DFT results

[r2SCAN meta-GGA] rocksalt lanthanum monoxide [Fm-3m], (1 0 0) surface (remark: on (100), next to La): kinetic barrier to dissociation of surface-bound NH3 with the r2SCAN meta-GGA = 1.15 eV, r2SCAN NH3(g) dissociative chemisorption barrier = 0.44 eV, r2SCAN energy of NH3 fragments coadsorbed on neighboring sites = -1.44 eV, r2SCAN transition-state energy for NH3 dissociation = 0.443 eV
[r2SCAN meta-GGA] orthorhombic Pr3Cu4Sn4 [Immm], (0 1 1) surface (remark: on (011), N next to Pr, H to Pr and Sn): kinetic barrier to dissociation of surface-bound NH3 with the r2SCAN meta-GGA = 1.36 eV, r2SCAN NH3(g) dissociative chemisorption barrier = 0.37 eV, r2SCAN energy of NH3 fragments coadsorbed on neighboring sites = -0.60 eV, r2SCAN transition-state energy for NH3 dissociation = 0.369 eV
[r2SCAN meta-GGA] orthorhombic Sc4ZrN5 [Immm], (0 1 0) surface (remark: on (010), nearest to N and Sc): kinetic barrier to dissociation of surface-bound NH3 with the r2SCAN meta-GGA = 0.60 eV, r2SCAN energy of NH3 fragments coadsorbed on neighboring sites = -0.30 eV, r2SCAN transition-state energy for NH3 dissociation = -0.07 eV
[r2SCAN meta-GGA] Ti4C3N [Pm-3m], (100) surface (remark: on the Ti2CN side of (100), N next to Ti, H to C and Ti): kinetic barrier to dissociation of surface-bound NH3 with the r2SCAN meta-GGA = 1.03 eV, r2SCAN NH3(g) dissociative chemisorption barrier = 0.34 eV, r2SCAN transition-state energy for NH3 dissociation = 0.336 eV
[r2SCAN meta-GGA] monoclinic NdCoC2 [Cc], (0 1 0) surface (remark: on (010), nearest to Co): kinetic barrier to dissociation of surface-bound NH3 with the r2SCAN meta-GGA = 0.41 eV, r2SCAN energy of NH3 fragments coadsorbed on neighboring sites = -1.37 eV, r2SCAN transition-state energy for NH3 dissociation = -0.406 eV
[r2SCAN meta-GGA] tetragonal FeGa4Al [I4/mcm], (1 1 0) surface (remark: on the first side of (110), N next to Al, H to Fe): kinetic barrier to dissociation of surface-bound NH3 with the r2SCAN meta-GGA = 1.07 eV, r2SCAN NH3(g) dissociative chemisorption barrier = 0.36 eV, r2SCAN transition-state energy for NH3 dissociation = 0.364 eV
[r2SCAN meta-GGA] SmCoGe2 [Cmcm], (131) surface (remark: on (131), nearest to Co): kinetic barrier to dissociation of surface-bound NH3 with the r2SCAN meta-GGA = 0.85 eV, r2SCAN energy of NH3 fragments coadsorbed on neighboring sites = -1.24 eV, r2SCAN transition-state energy for NH3 dissociation = -0.148 eV
[r2SCAN meta-GGA] orthorhombic PrNi [Cmcm], (0 1 0) surface (remark: on (010), N next to Pr, H to Ni and Pr): kinetic barrier to dissociation of surface-bound NH3 with the r2SCAN meta-GGA = 0.65 eV, r2SCAN energy of NH3 fragments coadsorbed on neighboring sites = -1.77 eV, r2SCAN transition-state energy for NH3 dissociation = -0.011 eV
[r2SCAN meta-GGA] LaFeSi [P4/nmm], (001) surface (remark: on (001), N next to La, H to La and Si): kinetic barrier to dissociation of surface-bound NH3 with the r2SCAN meta-GGA = 0.83 eV, r2SCAN NH3(g) dissociative chemisorption barrier = 0.25 eV, r2SCAN energy of NH3 fragments coadsorbed on neighboring sites = -1.07 eV, r2SCAN transition-state energy for NH3 dissociation = 0.249 eV
[r2SCAN meta-GGA] orthorhombic LaAu [Cmcm], (0 1 0) surface (remark: on (010), N next to La, H to Au and La): kinetic barrier to dissociation of surface-bound NH3 with the r2SCAN meta-GGA = 0.76 eV, r2SCAN transition-state energy for NH3 dissociation = -0.039 eV
[r2SCAN meta-GGA] hexagonal Hf2AsP [P6_3/mmc], (0001) surface (remark: on (0001), next to Hf): kinetic barrier to dissociation of surface-bound NH3 with the r2SCAN meta-GGA = 0.89 eV, r2SCAN transition-state energy for NH3 dissociation = -0.492 eV, r2SCAN energy of NH3 fragments coadsorbed on neighboring sites = -2.82 eV
[r2SCAN meta-GGA] Hf3Mn2Ga6 [Pmmn], (011) surface (remark: on the Mn side of (011), next to Mn): kinetic barrier to dissociation of surface-bound NH3 with the r2SCAN meta-GGA = 1.00 eV, r2SCAN energy of NH3 fragments coadsorbed on neighboring sites = -2.02 eV, r2SCAN transition-state energy for NH3 dissociation = -0.352 eV
[r2SCAN meta-GGA] monoclinic Au3GaAl2 [P2_1/m], (1 1 -1) surface (remark: on (11−1), N next to Al, H to Au): kinetic barrier to dissociation of surface-bound NH3 with the r2SCAN meta-GGA = 1.20 eV, r2SCAN NH3(g) dissociative chemisorption barrier = 0.01 eV, r2SCAN transition-state energy for NH3 dissociation = 0.015 eV
[r2SCAN meta-GGA] rhombohedral Sc2In2S [R-3m], (10-14) surface (remark: on (10−14), next to Sc): kinetic barrier to dissociation of surface-bound NH3 with the r2SCAN meta-GGA = 0.98 eV, r2SCAN energy of NH3 fragments coadsorbed on neighboring sites = -1.77 eV, r2SCAN transition-state energy for NH3 dissociation = -0.027 eV
[r2SCAN meta-GGA] Sc3InS [Pnma], (101) surface (remark: on (101), next to Sc): kinetic barrier to dissociation of surface-bound NH3 with the r2SCAN meta-GGA = 0.66 eV, r2SCAN energy of NH3 fragments coadsorbed on neighboring sites = -3.10 eV, r2SCAN transition-state energy for NH3 dissociation = -0.473 eV
[r2SCAN meta-GGA] hexagonal Ti3V2Ge3 [P6_3/mcm], (0001) surface (remark: on (0001), N next to Ti and V, H to Ti): kinetic barrier to dissociation of surface-bound NH3 with the r2SCAN meta-GGA = 0.68 eV, r2SCAN energy of NH3 fragments coadsorbed on neighboring sites = -2.78 eV, r2SCAN transition-state energy for NH3 dissociation = -0.439 eV
[r2SCAN meta-GGA] monoclinic CoSnAs [P2_1/c], (1 0 0) surface (remark: on (100), N next to Sn, H to Co): kinetic barrier to dissociation of surface-bound NH3 with the r2SCAN meta-GGA = 1.28 eV, r2SCAN NH3(g) dissociative chemisorption barrier = 0.83 eV, r2SCAN energy of NH3 fragments coadsorbed on neighboring sites = 0.10 eV, r2SCAN transition-state energy for NH3 dissociation = 0.832 eV
[r2SCAN meta-GGA] hexagonal Sc2Co12P7 [P-6], (10-10) surface (remark: on the CoP side of (10−10), N next to Co and Sc, H to Co): kinetic barrier to dissociation of surface-bound NH3 with the r2SCAN meta-GGA = 0.69 eV, r2SCAN transition-state energy for NH3 dissociation = -0.441 eV, r2SCAN energy of NH3 fragments coadsorbed on neighboring sites = -1.22 eV
[r2SCAN meta-GGA] tetragonal HfTi4Bi4 [I4/m], (1 1 0) surface (remark: on (110), N next to Ti, H to Bi and Ti): kinetic barrier to dissociation of surface-bound NH3 with the r2SCAN meta-GGA = 1.58 eV, r2SCAN NH3(g) dissociative chemisorption barrier = 0.44 eV, r2SCAN transition-state energy for NH3 dissociation = 0.44 eV
[r2SCAN meta-GGA] orthorhombic ZnInGeAs3 [C222_1], (1 3 0) surface (remark: on (130), N next to Ge, H to As): kinetic barrier to dissociation of surface-bound NH3 with the r2SCAN meta-GGA = 0.93 eV, r2SCAN transition-state energy for NH3 dissociation = -0.24 eV, r2SCAN energy of NH3 fragments coadsorbed on neighboring sites = -0.70 eV
[r2SCAN meta-GGA] orthorhombic MgCuZn [Imma], (2 1 1) surface (remark: on (211), N next to Mg, H to Cu, Mg and Zn): kinetic barrier to dissociation of surface-bound NH3 with the r2SCAN meta-GGA = 1.29 eV, r2SCAN NH3(g) dissociative chemisorption barrier = 0.32 eV, r2SCAN transition-state energy for NH3 dissociation = 0.319 eV
[r2SCAN meta-GGA] Mg3AuCd2 [Cmmm], (100) surface (remark: on (100), N next to Mg, H to Au): kinetic barrier to dissociation of surface-bound NH3 with the r2SCAN meta-GGA = 1.46 eV, r2SCAN NH3(g) dissociative chemisorption barrier = 0.58 eV, r2SCAN energy of NH3 fragments coadsorbed on neighboring sites = -0.69 eV, r2SCAN transition-state energy for NH3 dissociation = 0.581 eV
[r2SCAN meta-GGA] orthorhombic MgCoGe2 [Cmcm], (0 1 0) surface (remark: on (010), N next to Mg, H to Ge): kinetic barrier to dissociation of surface-bound NH3 with the r2SCAN meta-GGA = 1.34 eV, r2SCAN NH3(g) dissociative chemisorption barrier = 0.22 eV, r2SCAN transition-state energy for NH3 dissociation = 0.218 eV
[r2SCAN meta-GGA] tetragonal ScCoC2 [P4/nmm], (0 0 1) surface (remark: on (001), nearest to C and Sc): kinetic barrier to dissociation of surface-bound NH3 with the r2SCAN meta-GGA = 0.81 eV, r2SCAN transition-state energy for NH3 dissociation = -0.01 eV, r2SCAN energy of NH3 fragments coadsorbed on neighboring sites = -0.27 eV
[r2SCAN meta-GGA] ScCoSn [Pnma], (101) surface (remark: on (101), N next to Co and Sc, H to Co): kinetic barrier to dissociation of surface-bound NH3 with the r2SCAN meta-GGA = 0.68 eV, r2SCAN transition-state energy for NH3 dissociation = -0.482 eV
[r2SCAN meta-GGA] monoclinic Sc5O2 [C2/c], (5 1 0) surface (remark: on (510), next to Sc): kinetic barrier to dissociation of surface-bound NH3 with the r2SCAN meta-GGA = 0.42 eV, r2SCAN energy of NH3 fragments coadsorbed on neighboring sites = -3.12 eV, r2SCAN transition-state energy for NH3 dissociation = -0.545 eV
[r2SCAN meta-GGA] Co2Si-type dinickel germanide, (1 0 0) surface (remark: on (100), next to Ni): kinetic barrier to dissociation of surface-bound NH3 with the r2SCAN meta-GGA = 1.65 eV, r2SCAN NH3(g) dissociative chemisorption barrier = 0.53 eV, r2SCAN transition-state energy for NH3 dissociation = 0.532 eV
[r2SCAN meta-GGA] LaZn3In [Cmme], (110) surface (remark: on (110), N next to La, H to La and Zn): kinetic barrier to dissociation of surface-bound NH3 with the r2SCAN meta-GGA = 1.27 eV, r2SCAN NH3(g) dissociative chemisorption barrier = 0.39 eV, r2SCAN transition-state energy for NH3 dissociation = 0.39 eV
[r2SCAN meta-GGA] CsCl-type LaZn, (2 1 1) surface (remark: on (211), next to La): kinetic barrier to dissociation of surface-bound NH3 with the r2SCAN meta-GGA = 0.56 eV, r2SCAN transition-state energy for NH3 dissociation = -0.236 eV
[r2SCAN meta-GGA] cubic Na15Pb4 [I-43d], (1 1 0) surface (remark: on the second side of (110), N next to Na, H to Na and Pb): kinetic barrier to dissociation of surface-bound NH3 with the r2SCAN meta-GGA = 1.04 eV, r2SCAN NH3(g) dissociative chemisorption barrier = 0.49 eV, r2SCAN transition-state energy for NH3 dissociation = 0.492 eV
[r2SCAN meta-GGA] tetragonal Hf2GeAs3 [P-4m2], (0 0 1) surface (remark: on (001), N next to Hf, H to As): kinetic barrier to dissociation of surface-bound NH3 with the r2SCAN meta-GGA = 1.52 eV, r2SCAN NH3(g) dissociative chemisorption barrier = 0.76 eV, r2SCAN energy of NH3 fragments coadsorbed on neighboring sites = 0.39 eV, r2SCAN transition-state energy for NH3 dissociation = 0.758 eV
[r2SCAN meta-GGA] orthorhombic Pr4Ni3Zn [Pmm2], (0 0 1) surface (remark: on the first side of (001), N next to Pr, H to Ni and Pr): kinetic barrier to dissociation of surface-bound NH3 with the r2SCAN meta-GGA = 0.63 eV, r2SCAN energy of NH3 fragments coadsorbed on neighboring sites = -1.78 eV, r2SCAN transition-state energy for NH3 dissociation = -0.041 eV